Calculated properties

A (110) film of CV2 (about 7 Å thick, with Cr for the outermost V) was studied in TASK (remark: doubtful), where its net magnetic moment μ equals 0.54 μ_B/atom.
Within HSE06, FeWO4Cl [P4/nmm] (remark: not the ground state) is found to have a net magnetic moment μ of 0.71 μ_B/atom.
intermetallic RuIr4Co3 [P4/mmm] was studied in r2SCAN+rVV10, where its net magnetic moment μ equals 0.93 μ_B/atom.
Within r2SCAN, the (11-20) surface of Co3Cu2Al2 [R3m] (3.9 Å film) is found to have a net magnetic moment μ of 0.79 μ_B/atom.
Within LDA, an intermetallic CoNi2Cu(110) slab [P4/mmm] (film thickness 7.0 Å) is found to have a net magnetic moment μ of 0.71 μ_B/atom.
The (010) facet of lithium vanadium fluoride (LiVF4) [Cmmm] (film thickness 10.0 Å) was studied in PBEsol, where its net magnetic moment μ equals 0.33 μ_B/atom.
Within HSE06, a Co(0001) slab [P6/mmm] (film thickness 3.2 Å) (remark: doubtful: the cells may be in different spin or electronic states, so their differences needn't come from the stated change) is found to have a net magnetic moment μ of 1.94 μ_B/atom.
an intermetallic CrRh3(111) slab [Pm-3m] (film thickness 4.3 Å) was studied in LDA (remark: doubtful), where its net magnetic moment μ equals 0.37 μ_B/atom.
an intermetallic FeCo5(10-10) slab [P-62m] (film thickness 7.4 Å) was studied in HSE06 (remark: doubtful: the cells may be in different spin or electronic states, so their differences needn't come from the stated change), where its net magnetic moment μ equals 2.06 μ_B/atom.
Ni2MnGa [I4/mmm] was studied in LDA, where its net magnetic moment μ equals 0.98 μ_B/atom. As measured, Ni2MnGa (Fm-3m) has a saturation moment per atom of 1.05 μB.
Within TASK, KGeVCl6 [P312] is found to have a net magnetic moment μ of 0.22 μ_B/atom.
intermetallic Co3LiGa2 [P4/mmm] was studied in r2SCAN+rVV10, where its net magnetic moment μ equals 0.49 μ_B/atom.